Simulation summary

At the HSE06 level, Ce substituting for Si in beta-Si3N4 shows a nearest-neighbour Ce–N distance, charge state -3 of 2.16 Å and a Ce displacement from the ideal lattice site, charge state -3 of 0.30 Å.